Cu2Ni (I4/mmm, no. 139) by PBE -> calculated VBM–CBM gap 0.00 eV
InTe (C2/m, no. 12) by rSCAN -> hole effective mass (harmonic mean over directions) 0.188 m_e; vs lab value: InTe (tetragonal, I4/mcm): hole mass = 0.26 m_e
wurtzite Si0.5Ge0.5 by AM05 (remark: doubtful: it includes the strain energy of another functional's geometry) -> formation enthalpy 0.03 eV per atom
SnGe2O6 (C222), at 2.5 GPa by rigid-ion Morse (force field) -> V/N 18.7 Å3/atom
HfTaNb5N7 (Cm, no. 8) by MACE-MPA-0 (machine-learned potential) -> G_Hill 83.80 GPa, modulus of elasticity (Hill average) 229.8 GPa, polycrystalline Poisson's ratio ν (Hill average) 0.371, longitudinal acoustic velocity (polycrystalline average) 6.479 km/s, speed of sound (shear waves, polycrystal) 2.931 km/s, θ_D from the mean sound velocity 439.6 K
In2GaPSb2 (Imm2, no. 44), +5.4% shear, axes [100] and [001] by PET-OMat-S (machine-learned potential) -> lowest zone-center optical phonon frequency (negative if imaginary) 41.60 cm^-1
RbCdF3 (Pm-3m, no. 221), -2.25% (110) biaxial strain by RPBE (remark: doubtful) -> hole effective mass (harmonic mean over directions) 1.017 m_e
ScGa2N3 (P3m1, no. 156) by PET-OMat-S (machine-learned potential) -> V/N 12.7 Å3/atom
chalcopyrite CuBSe2 (I-42d, no. 122) by r2SCAN -> V/N 16.9 Å3/atom
SrCuN (P6_3/mmc, no. 194) by PBEsol (remark: without LO-TO splitting) -> ω_max(Γ) 277 cm^-1
Co4Ni3Cu (Pmmm, no. 47), ε_[010] = +1.5%, uniaxial by EAM (force field) -> V/N 11.2 Å3/atom
PbSiGe2 (P-4m2, no. 115), +0.5% (001) biaxial strain by LDA -> density of electronic states g(E) within roughly 0.2 eV on either side of the Fermi level 0.045 states/eV per atom, strain energy E_s 0.396 meV per atom, mean in-plane stress σ_∥ (positive = tensile) 0.539 GPa
ordered MoS0.75Se1.25 (P3m1, no. 156), -1.6% (0001) biaxial strain by PBE+D3(BJ) -> lattice parameter a 3.177 Å, lattice constant c 25.13 Å, density 6.613 g/cm3, mean nearest-neighbor separation 2.455 Å, shortest center-to-vertex distance in the Mo coordination polyhedron 2.396 Å, maximum first-shell bond length around molybdenum 2.518 Å
alpha-GaPO4 by LDA (remark: without LO-TO splitting) -> ω_max(Γ) 1166 cm^-1
Ge2Ga2Te5 (P-3m1, no. 164) by LDA -> lowest zone-center optical phonon frequency (negative if imaginary) -42.98 cm^-1
HfSSe, freestanding sheet, both in-plane lattice constants changed by +0.8% by GLLB-SC -> calculated lowest direct bandgap 1.851 eV
ordered AlP0.5As0.5 (R3m, no. 160) by revPBE+D3 -> electron band mass 0.35 m_e
ordered AlP0.25As0.5Sb0.25 (Cm, no. 8) by HSE06 -> calculated lowest direct bandgap 1.678 eV
Ga4TeSe2S (P3m1) by LDA -> V/N 24.3 Å3/atom
Zn2SbBr (R-3m, no. 166) by r2SCAN -> formation enthalpy -0.21 eV per atom
rock-salt TiN (Fm-3m, no. 225), ε_[111] = -2.4%, uniaxial by GFN1-xTB (tight binding) -> strain energy E_s 4.329 meV per atom, stress along the uniaxial loading direction (positive for tension) -6.712 GPa
ordered ZrS1.25Te0.25Se0.5 (Cm, no. 8) by PBE (remark: doubtful: it includes the strain energy of another functional's geometry) -> formation enthalpy -1.39 eV per atom
TiHfCN (P4/mmm, no. 123), ε = +1.6% along [001], all other strain components zero by PBE -> density of electronic states g(E) within roughly 0.2 eV on either side of the Fermi level 0.321 states/eV per atom, Fermi velocity averaged over the Fermi surface 6.231 10⁵ m/s, strain energy E_s 4.857 meV per atom, stress along the uniaxial loading direction (positive for tension) 8.535 GPa
PbSi5C6 (P3m1, no. 156) by PET-OMat-S (machine-learned potential) -> V/N 11.7 Å3/atom